r2SCAN molecular dynamics run on reconstructed β-Si3N4(0001) without any termination, one impact of a neutral 25 eV Ar atom, normally incident, aimed 0.67 Å from N at depth 0.5 Å and 1.64 Å from Si at depth 0.9 Å, substrate temperature 0 K, depths relative to the highest substrate atom, negative above it (remark: one trajectory, not a mean) finished: projectile depth at 1.2 fs = -2.82 angstrom, projectile depth at 7.1 fs = -2.17 angstrom, projectile depth at 13.1 fs = -1.52 angstrom, projectile depth at 19.7 fs = -0.89 angstrom, projectile depth at 21.2 fs = -0.76 angstrom, projectile depth at 29.4 fs = -0.26 angstrom
r2SCAN molecular dynamics run on Si(100)-(2×1), with one Cl on each dimer atom, one impact of a neutral 25 eV Ne atom, incident along the normal, aimed at a point 0.1 Å from the highest Si atom, on a line that passes 0.75 Å from Cl 1.9 Å above the top and 0.10 Å from Si at the top, slab at 0 K, depths below the host's highest atom, negative above it (remark: one trajectory, not a mean) finished: projectile depth at 0.8 fs = -5.06 angstrom, projectile depth at 5 fs = -4.41 angstrom, projectile depth at 9.3 fs = -3.76 angstrom, projectile depth at 13.9 fs = -3.13 angstrom, projectile depth at 16.3 fs = -2.89 angstrom, projectile depth at 20.5 fs = -2.63 angstrom
r2SCAN molecular dynamics run on fluorinated monoclinic HfO2(-111) surface with 18.3 F atoms per nm², one impact of a neutral 25 eV Ne atom, normal incidence at 0 K, aimed 0.1 Å off the highest Hf, the path missing an F 1.8 Å above the top by 0.54 Å and a top-level Hf by 0.10 Å, z measured downward from the host's highest atom, negative above it (remark: one trajectory, not a mean) finished: projectile depth at 33.5 fs = -1.94 angstrom, projectile depth at 43 fs = -1.75 angstrom, projectile depth at 62.9 fs = -1.91 angstrom, projectile depth at 92.2 fs = -2.51 angstrom, projectile depth at 121.9 fs = -3.40 angstrom, projectile depth at 141.5 fs = -4.06 angstrom
r2SCAN molecular dynamics run on bare α-quartz SiO2(0001), closed by siloxane bridges, one impact of a neutral 25 eV Ne atom, incident along the normal, aimed at a point 0.1 Å from the highest Si atom, on a line that passes 1.57 Å from O at the top and 1.51 Å from O 0.1 Å below the top, slab at 0 K, depths below the host's highest atom, negative above it (remark: one trajectory, not a mean) finished: projectile depth at 36.2 fs = -1.37 angstrom, projectile depth at 44.9 fs = -2.01 angstrom
r2SCAN molecular dynamics run on GaN(0001) with three Cl for every four top Ga atoms, one impact of a neutral 25 eV Ar atom, normal incidence (θ = 0°), target point 0.1 Å from the highest Ga atom, passing 1.78 Å from Cl 1.8 Å above the top and 1.85 Å from Cl 1.8 Å above the top, slab held at 0 K, depth below the uppermost host atom (negative values above it) (remark: one trajectory, not a mean) finished: projectile depth at 41.8 fs = -1.43 angstrom, projectile depth at 46.4 fs = -1.35 angstrom, projectile depth at 138.4 fs = -2.20 angstrom, projectile depth at 220.3 fs = -3.46 angstrom, projectile depth at 270.8 fs = -4.34 angstrom, projectile depth at 338.2 fs = -5.65 angstrom
r2SCAN molecular dynamics run on adsorbate-free Si0.5Ge0.5(100) with p(2×2) dimer buckling, one impact of a neutral 50 eV Ar atom, incidence at 55° to the normal, projectile path 1.65 Å from Ge at the surface top and 1.99 Å from Ge 1.5 Å under the surface top, 0 K slab, depths from the highest atom of the host, negative above it (remark: one trajectory, not a mean) finished: projectile depth at 0.8 fs = -3.20 angstrom, projectile depth at 5 fs = -2.83 angstrom, projectile depth at 9.2 fs = -2.46 angstrom, projectile depth at 13.4 fs = -2.09 angstrom, projectile depth at 17.8 fs = -1.73 angstrom, projectile depth at 22.2 fs = -1.42 angstrom
r2SCAN molecular dynamics run on reconstructed amorphous Al2O3 with F, one impact of a neutral 25 eV H atom, projectile launched perpendicular to the surface, aimed to miss fluorine at height 0.7 Å by 1.32 Å and aluminum at depth 0.5 Å by 1.45 Å, 0 K substrate, negative depths lie above the highest host atom (remark: one trajectory, not a mean; a learned potential made the glass) finished: projectile depth at 5.7 fs = 0.52 angstrom, projectile depth at 6.5 fs = 1.00 angstrom, projectile depth at 10.3 fs = 1.31 angstrom, projectile depth at 13.4 fs = 0.46 angstrom, projectile depth at 16.4 fs = -0.53 angstrom, projectile depth at 20.3 fs = -1.96 angstrom